[DFT-PBEsol] SrNi2As2, (101) film, about 8 Å thick (on the ordered crystal's own axes), with Ge for the outermost As: work function = 4.39 eV
[DFT-PBE] S (P3221), Se substituting for S, 1 in 27 (remark: doubtful): lattice constant a = 5.087 Å, change in volume per atom = 0.752 %